Computed values

crystal; space group; case; method; result
orthorhombic YNiGe2 (100); Cmcm, #63; d_slab = 6.1 Å; r2SCAN+rVV10; mean density of states in a window of roughly ±0.2 eV centred on EF 0.822 states/eV per atom
hexagonal ScPt3Al2 (10-10); P63/mmc, #194; d_slab = 3.7 Å; r²SCAN; mean density of states in a window of roughly ±0.2 eV centred on EF 0.561 states/eV per atom
karelianite (V2O3); -; (10-11)-oriented surface, d_slab = 6.0 Å; PBEsol+SOC; "mean density of states in a window of roughly ±0.2 eV centred on EF 0.484 states/eV per atom; maximum atom-resolved spin moment 2.083 μB; maximum absolute local orbital moment 0.038 μB"
monoclinic Ti4Mo (010); P21/m, #11; d_slab = 6.5 Å; GGA-PBEsol; mean density of states in a window of roughly ±0.2 eV centred on EF 1.867 states/eV per atom